At the PBE+D3(BJ) level, trigonal ZnSiN<sub>2</sub> in P3m1 ((0001) in-plane biaxial strain of +2.4%) shows a V/N of 10.9 Å3/atom.
When MgO (rock-salt, Fm-3m) is measured, the band gap is 7.8 eV (approximate). According to HSE06@PBE, B3 MgO has a calculated band gap of 5.05 eV.
According to LDA, rhombohedral RuIrNi<sub>2</sub>Al<sub>4</sub> in R-3m has an average DOS within approximately ±0.2 eV of the Fermi level of 0.543 states/eV per atom.
According to PBE+D3(BJ), monoclinic ordered W<sub>0.5</sub>Mo<sub>0.5</sub>S<sub>1.5</sub>Se<sub>0.5</sub> in Cm (+2.25% [001]/[010] shear strain) has a frequency of the lowest Γ-point optical mode (negative values denote imaginary frequencies) of 133.9 cm^-1.
According to RPBE+D3, wurtzite AlP (remark: without LO-TO splitting) has a top zone-centre optical mode of 433 cm^-1.
According to MACE-MPA-0 (machine-learned potential), orthorhombic TaMoPt<sub>2</sub> in Pmm2 has an enthalpy of formation of -0.48 eV atom⁻¹.
At the PBE level, HfTaCo6Al4 in Pmm2 shows an enthalpy of formation of -0.47 eV atom⁻¹.
At the GFN1-xTB (tight binding) level, tetragonal ordered In<sub>0.5</sub>Ga<sub>0.375</sub>Al<sub>0.125</sub>N in P-4 ((001) in-plane biaxial strain of +2%) shows a V/N of 15.0 Å3/atom.
According to vdW-DF-cx, hexagonal WSeTe in P-6m2 ((0001) in-plane biaxial strain of +1%) (remark: doubtful) has a hole conductivity effective mass (directional harmonic mean) of 0.598 m₀.
At the PET-OMat-S (machine-learned potential) level, hexagonal Hf<sub>3</sub>Sn<sub>3</sub>N<sub>8</sub> in P-6 (at 10 GPa) shows a V/N of 15.4 Å3/atom.
At the PBE level, monoclinic PtGeNi<sub>2</sub>Si<sub>4</sub> in Pm (keeping the PtPdNi<sub>2</sub>Si<sub>4</sub> lattice) shows a nearest-neighbor distance averaged over all atoms of 2.343 Å and an average distance from the Ge site to its 10 nearest neighbors of 2.691 Å.
At the r²SCAN+SOC level, cubic Cu in Fm-3m shows an average DOS within approximately ±0.2 eV of the Fermi level of 0.285 states/eV per atom and a Fermi-surface average of v<sub>F</sub> of 11.40 10⁵ m/s.